Simulation summary

InGa5Sc2N8 (P-42m) (+2% uniaxial strain along [001]) was studied in r2SCAN+rVV10, where its elastic strain energy equals 2.075 meV per atom and its σ (uniaxial, tension positive) equals 2.728 GPa.
LiAlH4 (I41/a) was studied in HSE06@PBE, where its calculated band-gap energy equals 4.9 eV.